Simulation summary

| Formula | Symmetry | Case | Method | Remark | Result |
|---|---|---|---|---|---|
| tin arsenide | R3m, No. 160 | - | r2SCAN+D3(BJ) | - | computed electronic band gap 0.00 eV |
| HfS<sub>2</sub>Br<sub>2</sub> | C2/m, No. 12 | - | r2SCAN+D3(BJ) | doubtful | conduction-band effective mass 1.40 m_0 |
| PtTeCl<sub>2</sub> | - | 2D form | HISS | - | VBM depth below vacuum 7.96 eV |
| Cd<sub>7</sub>S<sub>2</sub>Te<sub>5</sub> | R3m, No. 160 | Cu at the Cd position (site 6 of 7), substitution level 1/21 | r2SCAN+D4 | doubtful: the moment doesn't fit the electron count, so bands are partly filled on this k-mesh | computed largest energy gap near the Fermi level 0.382 eV; computed energy gap between occupied and unoccupied states 0.000 eV |
| lanthanum gold antimonide (LaAuSb) | P6<sub>3</sub>/mmc, No. 194 | - | LC-ωPBE | doubtful | computed largest energy gap near the Fermi level 2.718 eV; computed energy gap between occupied and unoccupied states 2.718 eV |
| indium aluminum selenide (InAlSe<sub>2</sub>) | P-1, No. 2 | (010) slab, 5.0 Å thick | PBEsol | - | VBM depth below vacuum 5.24 eV |
| hafnium silver germanide (HfAgGe<sub>2</sub>) | P4/nmm, No. 129 | (101) slab, 3.6 Å thick | r2SCAN | - | electron work function 4.52 eV |
| barium calcium antimonide (BaCaSb) | P4/nmm, No. 129 | (100) slab, 12.3 Å thick | r2SCAN | - | electron work function 2.66 eV |
| chalcopyrite-type zinc tin antimonide | - | Ge at the Sn position, substitution level 1/10 | r2SCAN | - | lattice parameter a 6.288 angstrom; c lattice constant 12.63 angstrom; mean distance between the dopant and its 4 nearest neighbours 2.683 angstrom; ΔV/V (per-atom volumes) -0.984 % |
| Si7CGe6 | R3 | B substituting for Si (site 3 of 3), 1 in 14 | PBEsol | - | substitution energy E<sub>sub</sub> 0.78 eV |
| lanthanum nickel germanide (LaNiGe<sub>3</sub>) | I4mm, No. 107 | Si at the Ge position (5-fold site), substitution level 1/15 | optB86b-vdW | - | DOS within ~0.4 eV of E<sub>F</sub> 0.285 states/eV per atom |
| TiCuAl4 | I4/mmm | Fe substituting for Cu, 1 in 4 | optB86b-vdW+SOC | - | DOS within ~0.4 eV of E<sub>F</sub> 0.826 states/eV per atom; total magnetization of the cell 0.555 Bohr magnetons; largest local magnetic moment (spin contribution) 0.601 Bohr magnetons; maximum absolute m<sub>orb</sub> over all atomic sites 0.065 Bohr magnetons |